Relaxed structures from a DFT study of the reaction Rh(Me-amd)(CO)2* → Rh(CO)2* + Me-amd* on Rh(111) precovered with 11.4 Al per nm²

They can include metastable forms and reference structures, such as a clean host or a free molecule. Learned potentials proposed many of the starting structures, and made any amorphous part.

A slab (Al18Rh100), relaxed in rev-vdW-DF2 with the first 50 atoms held:
118
Lattice="13.4753 0 0 -6.7377 11.67 0 0 0 27.5" pbc="T T F"
Rh 0 1.556 6
Rh 2.695 1.556 6
Rh 5.39 1.556 6
Rh 8.085 1.556 6
Rh 10.78 1.556 6
Rh -1.347 3.89 6
Rh 1.348 3.89 6
Rh 4.043 3.89 6
Rh 6.738 3.89 6
Rh 9.433 3.89 6
Rh -2.695 6.224 6
Rh 0 6.224 6
Rh 2.695 6.224 6
Rh 5.39 6.224 6
Rh 8.085 6.224 6
Rh -4.043 8.558 6
Rh -1.347 8.558 6
Rh 1.348 8.558 6
Rh 4.043 8.558 6
Rh 6.738 8.558 6
Rh -5.39 10.892 6
Rh -2.695 10.892 6
Rh 0 10.892 6
Rh 2.695 10.892 6
Rh 5.39 10.892 6
Rh 1.348 0.778 8.2
Rh 4.043 0.778 8.2
Rh 6.738 0.778 8.2
Rh 9.433 0.778 8.2
Rh 12.128 0.778 8.2
Rh 0 3.112 8.2
Rh 2.695 3.112 8.2
Rh 5.39 3.112 8.2
Rh 8.085 3.112 8.2
Rh 10.78 3.112 8.2
Rh -1.347 5.446 8.2
Rh 1.348 5.446 8.2
Rh 4.043 5.446 8.2
Rh 6.738 5.446 8.2
Rh 9.433 5.446 8.2
Rh -2.695 7.78 8.2
Rh 0 7.78 8.2
Rh 2.695 7.78 8.2
Rh 5.39 7.78 8.2
Rh 8.085 7.78 8.2
Rh -4.043 10.114 8.2
Rh -1.347 10.114 8.2
Rh 1.348 10.114 8.2
Rh 4.043 10.114 8.2
Rh 6.738 10.114 8.2
Rh 4.046 2.332 10.342
Rh 1.35 7.003 10.35
Rh 2.697 -0.001 10.352
Rh 8.086 0 10.373
Rh 10.777 0.013 10.359
Rh 1.342 2.331 10.37
Rh 6.738 2.332 10.372
Rh 9.432 2.329 10.358
Rh 12.123 2.327 10.359
Rh 0.003 4.665 10.362
Rh 2.694 4.673 10.373
Rh 5.393 4.665 10.356
Rh 8.086 4.672 10.367
Rh 10.769 4.671 10.355
Rh -4.038 6.999 10.371
Rh -1.353 7.004 10.357
Rh 4.049 6.996 10.373
Rh 6.736 7.003 10.363
Rh -5.391 9.335 10.363
Rh -2.69 9.332 10.367
Rh 0.005 9.338 10.372
Rh 2.691 9.345 10.35
Rh 5.398 9.332 10.366
Rh -6.728 11.666 10.371
Rh -1.346 11.667 10.373
Rh -0.007 1.558 12.639
Rh 2.678 1.552 12.557
Rh 8.096 1.573 12.589
Rh 10.772 1.591 12.614
Rh -1.351 3.874 12.558
Rh 4.035 3.906 12.557
Rh 6.717 3.905 12.62
Rh 9.413 3.872 12.594
Rh -2.702 6.208 12.643
Rh 0.014 6.227 12.553
Rh 2.685 6.223 12.639
Rh 5.385 6.225 12.632
Rh 8.053 6.24 12.604
Rh 1.361 8.543 12.59
Rh 4.05 8.548 12.559
Rh -4.069 8.57 12.592
Rh 6.738 8.559 12.649
Rh -5.387 10.892 12.642
Rh -2.718 10.902 12.594
Rh 0.002 10.898 12.638
Rh 5.407 10.892 12.558
Rh 5.36 1.578 12.651
Rh 1.323 3.896 12.655
Rh -1.353 8.55 12.65
Rh 2.73 10.892 12.652
Al 5.291 0.021 14.614
Al 8.228 0.102 14.603
Al 11.081 0.153 14.552
Al 1.477 0.82 14.595
Al 6.754 2.385 14.602
Al 3.76 2.504 14.566
Al -0.162 3.096 14.593
Al 10.791 4.376 14.564
Al 8.017 4.724 14.58
Al 4.074 5.318 14.593
Al 1.273 5.549 14.588
Al -1.262 6.857 14.588
Al 9.297 7.079 14.586
Al 5.322 7.782 14.593
Al 2.798 9.144 14.564
Al 0.072 9.282 14.605
Al -2.881 9.424 14.595
Al 6.703 10.166 14.593
